Simulation summary

## tetragonal Ta4Nb4Au (space group I4/mmm)
r2SCAN meta-GGA results
modulus of rigidity: 62.6 GPa
modulus of elasticity in tension: 170 GPa
Poisson's ratio: 0.36
ρ: 13.3 g/cm3
modulus of hydrostatic compression: 195 GPa
universal anisotropy factor AU: 0.15